First-principles data

| compound | symmetry | functional | formation enthalpy [eV/atom] |
|---|---|---|---|
| orthorhombic Tl3InAs2 | Ibam | r²SCAN+rVV10 | -0.03 |
| Sc2Pt2Ge | P4/mbm | DFT (r2SCAN) | -1.04 |